Simulation summary

## Ba5Se4Te (space group I4/m)
DFT (r2SCAN) results
average volume per atom: 38.1 Å^3/atom

## BeCs4P2 (space group R-3m)
HISS+SOC results
theoretical energy band gap: 1.89 eV

## Zn7S4Se3 (space group R3m), P substituting for S (site 1 of 4), 8.33% P
DFT (r2SCAN) results
cell length a: 3.890 Å
lattice constant c: 67.04 Å
average distance from the impurity site to the 4 nearest atoms: 2.312 Å
ΔV_atom/V_atom: 0.092 %

## ordered Hf0.25Zr0.5Ti0.25N (space group P-6m2)
DFT (r2SCAN) results
formation energy: -1.83 eV atom⁻¹

## BiInCa2N (space group P4/mmm), neutral calcium-on-indium antisite defect, 30-atom simulation cell, with respect to the elemental phases
hybrid DFT (HSE06) results
remark: doubtful: it includes the strain energy of another functional's geometry
E_f: -2.22 eV

## InRhNbNa (space group F-43m)
hybrid DFT (HSE06) results
bulk elastic modulus: 135 GPa

## CrW (space group Pm-3m), (110) facet, 10.6 Å thick layer
HSE12 results
remark: doubtful: it includes the strain energy of another functional's geometry
surface energy per unit area: 4.07 J m-2

## AlAu3Pd4 (space group I4/mmm)
HISS results
N(E) within ~0.4 eV of EF: 0.173 states/eV per atom

## CrLiK2F6 (space group Fm-3m), thallium atom occupying a potassium lattice site, 1/8 substitution
DFT (PBEsol) results
theoretical largest gap near EF: 2.183 eV
theoretical HOMO-LUMO gap: 2.183 eV

## Fe3Co3Ni2 (space group Fmmm)
MACE-MPA-0 (machine-learned potential) results
bulk elastic modulus: 168 GPa

## TaCaNO2 (space group I4/mcm)
hybrid DFT (HSE06) results
cell length a: 5.460 Å
lattice constant c: 8.130 Å
D_calc: 7.319 g/cc
mean nearest-neighbour (NN) spacing: 2.102 Å
minimum atomic pair distance r_min: 2.007 Å

## 3R-GaSe, molybdenum atom occupying a gallium lattice site (site 2 of 2), 1/14 substitution
r2SCAN+D3(BJ) results
cell length a: 3.780 Å
lattice constant c: 23.92 Å
average distance from the impurity site to the 4 nearest atoms: 2.506 Å
ΔV_atom/V_atom: 0.524 %

## SnIn2Ti5 (space group I4/mmm), neutral indium-on-titanium antisite defect (next to 4 Sn and 8 Ti), 40-atom simulation cell, with respect to the elemental phases
SevenNet-l3i5 (machine-learned potential) results
E_f: 0.44 eV

## Pd2Cr2C, slab cut parallel to the (10-11) plane, around 7 Å in thickness, indices relative to the ordered structure's axes
DFT (r2SCAN) results
remark: doubtful
E_vac − EF: 4.43 eV

## Cd2SeS (space group Cmmm)
Stillinger-Weber (force field) results
average volume per atom: 28.7 Å^3/atom

## ZrSnBr6 (space group C2/m), 2D sheet, thickness of 2 layers
HISS+SOC results
remark: doubtful
hole effective mass (harmonic mean over directions): 0.291 m_0

## Zn6S5Te (space group C2), (100) facet, 11.6 Å thick layer
vdW-DF3-opt2 results
EA: 4.12 eV

## InLa3Ge (space group Fmmm)
HISS results
theoretical energy band gap: 0.00 eV

## AgLa2Sr (space group P4mm)
hybrid DFT (HSE06) results
theoretical energy band gap: 0.00 eV

## PtSSe (space group C2/m), 2D sheet, 1L nanosheet
rVV10 results
formation energy: -0.29 eV atom⁻¹

## ordered AlP0.2Sb0.8 (space group I-4), neutral missing phosphorus atom, supercell size: 40 atoms
DFT-LDA results
net spin magnetisation per cell: 0.995 Bohr magnetons
maximum site-projected spin moment: 0.158 Bohr magnetons

## CuPt2SrSi2, slab cut parallel to the (10-10) plane, about 11 Å thick, orientation given in the ordered crystal's axes, with nickel in place of the outermost platinum
hybrid DFT (HSE06) results
theoretical energy band gap: 0.00 eV

## Co3Ru2, slab cut parallel to the (001) plane, roughly 13 Å in thickness, a {110} face of the cubic parent, outermost ruthenium substituted with palladium
hybrid DFT (HSE06) results
N(E) within ~0.2 eV of EF: 0.282 states/eV per atom
spin polarization near EF: 0.38 %
maximum site-projected spin moment: 2.303 Bohr magnetons

## Sn2GaAu7Sb2 (space group I4/mmm), neutral gallium-on-gold antisite defect (10-fold site), 24-atom simulation cell, with respect to the elemental phases
r2SCAN+SOC results
remark: doubtful: it includes the strain energy of another functional's geometry
E_f: -0.03 eV

## TiNi2Cu (space group Pmmn), (100) surface, 6.3 Å film
optPBE-vdW results
remark: doubtful: it includes the strain energy of another functional's geometry
surface energy per unit area: 1.89 J m-2

## NpAs2 (space group P4/nmm), (100) surface, 3.9 Å film
hybrid DFT (HSE06) results
remark: doubtful: it includes the strain energy of another functional's geometry
surface energy per unit area: 1.08 J m-2

## CuBa2O3 (space group Immm), palladium atom occupying a copper lattice site, 1/5 substitution
DFT (PBEsol) results
substitution energy E_sub: -0.22 eV

## GaPt2Ti (space group Pmmn), zinc atom occupying a gallium lattice site, 1/8 substitution
r2SCAN+D3(BJ)+SOC results
remark: doubtful: it includes the strain energy of another functional's geometry
substitution energy E_sub: 0.00 eV

## RhCo2Al3 (space group P4/mmm), (110) surface, 8.2 Å film
DFT (r2SCAN) results
N(E) within ~0.2 eV of EF: 0.306 states/eV per atom
spin polarization near EF: -25.16 %
maximum site-projected spin moment: 1.112 Bohr magnetons

## CuAu-ordered CuInS2 (space group P-4m2), Ti substituting for In, 1 in 8
B3LYP results
remark: doubtful
theoretical largest gap near EF: 1.593 eV
expt.: undoped CuInS2 (chalcopyrite, I-42d): band gap = 1.5 eV

## Mo2V3 (space group R-3m), (11-20) facet, 4.2 Å thick layer
DFT-LDA results
remark: doubtful: it includes the strain energy of another functional's geometry
surface energy per unit area: 3.18 J m-2

## Ga2Sc6N (space group Fm-3m), (111) facet, 20.1 Å thick layer
DFT-LDA results
E_vac − EF: 3.96 eV